formula, symmetry, case, method, remark, result
rhombohedral Mg2CdZn2Se5, R3m, +1% (0001) biaxial strain, r2SCAN meta-GGA, without LO-TO splitting, maximum zone-center phonon frequency (no LO-TO splitting) 319 cm⁻¹
tetragonal Ta4Nb3, I4/mmm, -, DFT (PBEsol), -, K_0 197 GPa
tetragonal YGaV2O8, I-4, -, HSE06 hybrid DFT, -, theoretical minimum vertical band gap 3.384 eV
Ti2Si3C5, Imm2, -, DFT (PBEsol), -, VRH shear modulus G 92.98 GPa; aggregate Young's modulus Y (VRH) 240.7 GPa; isotropic Poisson ratio (VRH) 0.294; polycrystalline longitudinal elastic wave velocity v_l 9.515 km s⁻¹; v_t (polycrystal) 5.137 km s⁻¹
hexagonal SnPtS2Se2, P-6m2, -, r2SCAN+rVV10, -, theoretical electronic band gap 0.00 eV
tetragonal Ti2Pt2AlSb, I-42d, -, DFT (PBEsol), -, elastic constant C33 213.4 GPa; elastic constant C44 74.91 GPa; isotropic Poisson ratio (VRH) 0.317; polycrystalline longitudinal elastic wave velocity v_l 4.975 km s⁻¹; v_t (polycrystal) 2.573 km s⁻¹; θ_D from the mean sound velocity 324.1 K
trigonal Ca2Ag3, P-3m1, -, HSE06 hybrid DFT, -, ΔH_f -0.12 eV per atom
LaBN2, R-3m, -, DFT (PBEsol), -, m_e* 0.48 m_e